DFT results

Within PBEsol, Nb$_{3}$Mo$_{2}$Ru (No. 65) is found to have a frequency of the lowest Γ-point optical mode (negative values denote imaginary frequencies) of 123.9 1/cm.
Within SevenNet-l3i5 (machine-learned potential), BaSrPtGe (R3m) is found to have a frequency of the lowest Γ-point optical mode (negative values denote imaginary frequencies) of 51.20 1/cm.
Within MACE-MPA-0 (machine-learned potential), ordered Rb$_{0.5}$K$_{0.5}$AgTe (No. 164) is found to have a frequency of the lowest Γ-point optical mode (negative values denote imaginary frequencies) of 28.73 1/cm.
Ca$_{3}$SiO$_{4}$Br$_{2}$ (No. 2) was studied in MACE-MPA-0 (machine-learned potential), where its frequency of the lowest Γ-point optical mode (negative values denote imaginary frequencies) equals 58.99 1/cm.
Within EAM (force field), CoNi3Cu2 (P4mm) is found to have a frequency of the lowest Γ-point optical mode (negative values denote imaginary frequencies) of 100.5 1/cm.
magnesium germanium nitride (No. 14) was studied in PBEsol, where its frequency of the lowest Γ-point optical mode (negative values denote imaginary frequencies) equals 119.7 1/cm, its mean electronic dielectric constant ε$_{∞}$ equals 4.810 and its orientationally averaged refractive index in the long-wavelength limit equals 2.193.
Within PET-OMAD-S (machine-learned potential), Zr$_{6}$AlN (No. 148) is found to have a frequency of the lowest Γ-point optical mode (negative values denote imaginary frequencies) of 71.15 1/cm.
ZrTi$_{6}$Sb$_{6}$ (No. 191) was studied in PBEsol, where its frequency of the lowest Γ-point optical mode (negative values denote imaginary frequencies) equals 81.37 1/cm.
Within vdW-DF-cx, Ca$_{2}$Cu$_{3}$ (No. 164) is found to have a frequency of the lowest Γ-point optical mode (negative values denote imaginary frequencies) of 85.50 1/cm.
Ti$_{2}$Ni$_{2}$CuAl$_{5}$ (No. 127) was studied in PBEsol, where its frequency of the lowest Γ-point optical mode (negative values denote imaginary frequencies) equals 87.13 1/cm.
Within PET-MAD-S 1.6 (machine-learned potential), AuIn$_{4}$Sb (No. 166) is found to have a frequency of the lowest Γ-point optical mode (negative values denote imaginary frequencies) of 16.32 1/cm.
Within PBEsol, PdAu$_{3}$In$_{2}$ (No. 12) is found to have a frequency of the lowest Γ-point optical mode (negative values denote imaginary frequencies) of 28.09 1/cm.
Hf$_{2}$RhZn (No. 123) was studied in SevenNet-0 (machine-learned potential), where its frequency of the lowest Γ-point optical mode (negative values denote imaginary frequencies) equals 33.56 1/cm.
Within SevenNet-0 (machine-learned potential), MgYRh (No. 62) is found to have a frequency of the lowest Γ-point optical mode (negative values denote imaginary frequencies) of 55.50 1/cm.
Within rVV10, ScGeTe$_{3}$ (No. 11) is found to have a frequency of the lowest Γ-point optical mode (negative values denote imaginary frequencies) of 25.82 1/cm.
Ga3Al2N2Sb3 (Cm) was studied in PBEsol, where its frequency of the lowest Γ-point optical mode (negative values denote imaginary frequencies) equals 40.72 1/cm.
Within MACE-MPA-0 (machine-learned potential), Al$_{3}$PAs$_{2}$ (No. 186) is found to have a frequency of the lowest Γ-point optical mode (negative values denote imaginary frequencies) of 45.86 1/cm.
GaBiTe$_{2}$ (No. 166) was studied in PBEsol, where its frequency of the lowest Γ-point optical mode (negative values denote imaginary frequencies) equals 44.97 1/cm.
Within SevenNet-l3i5 (machine-learned potential), BSi$_{2}$P (No. 122) is found to have a frequency of the lowest Γ-point optical mode (negative values denote imaginary frequencies) of 167.8 1/cm.
ordered Hf$_{0.75}$Ti$_{0.25}$P (No. 156) was studied in PBEsol, where its frequency of the lowest Γ-point optical mode (negative values denote imaginary frequencies) equals 90.51 1/cm.
Within MACE-MPA-0 (machine-learned potential), Zr$_{2}$VN$_{2}$ (No. 12) is found to have a frequency of the lowest Γ-point optical mode (negative values denote imaginary frequencies) of 121.6 1/cm.
ordered Ba$_{0.5}$Sr$_{0.25}$Ca$_{0.25}$ (No. 99) was studied in PET-OMat-S (machine-learned potential), where its frequency of the lowest Γ-point optical mode (negative values denote imaginary frequencies) equals 55.52 1/cm.
Sc$_{2}$Cr$_{2}$CSi$_{2}$ (No. 12) was studied in PBEsol, where its frequency of the lowest Γ-point optical mode (negative values denote imaginary frequencies) equals 190.1 1/cm.
CaSc$_{4}$Ga$_{5}$ (No. 123) was studied in PET-OMAD-S (machine-learned potential), where its frequency of the lowest Γ-point optical mode (negative values denote imaginary frequencies) equals 65.27 1/cm.
PtCuAl (No. 164) was studied in EAM (force field), where its frequency of the lowest Γ-point optical mode (negative values denote imaginary frequencies) equals 17.36 1/cm.
SrCaNiZn (No. 160) was studied in MACE-MPA-0 (machine-learned potential), where its frequency of the lowest Γ-point optical mode (negative values denote imaginary frequencies) equals 85.92 1/cm.
Within PBEsol, Pd$_{8}$Cu$_{2}$In (No. 12) is found to have a frequency of the lowest Γ-point optical mode (negative values denote imaginary frequencies) of 89.87 1/cm.
half-Heusler TiNiGe (No. 216) was studied in PBEsol, where its frequency of the lowest Γ-point optical mode (negative values denote imaginary frequencies) equals 246.6 1/cm, its mean electronic dielectric constant ε$_{∞}$ equals 21.69, its orientationally averaged refractive index in the long-wavelength limit equals 4.657 and its optical birefringence (extraordinary minus ordinary) equals 0.000.
Mg2V3O8 (C2/m) was studied in PET-OMat-S (machine-learned potential), where its frequency of the lowest Γ-point optical mode (negative values denote imaginary frequencies) equals 167.4 1/cm.
Within SevenNet-0 (machine-learned potential), RbMgAgTe$_{2}$ (No. 119) is found to have a frequency of the lowest Γ-point optical mode (negative values denote imaginary frequencies) of 31.91 1/cm.
Within PBEsol, Ti$_{3}$Mo$_{2}$ (No. 166) is found to have a frequency of the lowest Γ-point optical mode (negative values denote imaginary frequencies) of 152.6 1/cm.
Within MACE-MPA-0 (machine-learned potential), Zn$_{2}$Sn$_{2}$GeO$_{8}$ (No. 12) is found to have a frequency of the lowest Γ-point optical mode (negative values denote imaginary frequencies) of 85.28 1/cm.